Q: What does LAK on r²SCAN geometries give for an O atom (bonded to 1 In, 1 Ga and 2 Zn; 3.67 Å from the defect) at interstitial H (charge -1; as a hydroxyl; nearest metals Zn at 2.3 Å, In at 2.5 Å, Zn at 2.6 Å, In at 2.8 Å and In at 2.8 Å) in amorphous In-Ga-Zn oxide (In:Ga:Zn = 2:1:3) (remark: such values missed their lab check; a learned potential made the glass; it may ionize in a larger cell; metals trap two of the electrons, and in HSE06 such forms are almost never as stable as charge +1; the sign means little, as η is near 1)?
A: The ¹⁷O quadrupole coupling C_Q (eQV_zz/h) is 2.90 MHz.

Task: estimate the HSE06 on r²SCAN geometries result for a Ga atom (bonded to 6 O; 2.93 Å from the defect) at interstitial H (charge -1; as H on metal; nearest metals Ga at 1.7 Å, In at 1.9 Å, Ga at 2.9 Å, Ga at 3.0 Å and In at 3.5 Å) in non-crystalline In-Ga oxide of metal composition In:Ga = 1:1 (remark: such values missed their lab check; a learned potential made the glass; usually not the lowest form at this charge).
Answer: ⁷¹Ga QCC (C_Q) 15.4 MHz